Computed values

DFT (PBEsol) predicts that ScTiCo2 (space group Cmmm) has a spin polarization near the Fermi level of 10.16 % and a largest local spin magnetic moment μ_spin of 0.589 μB.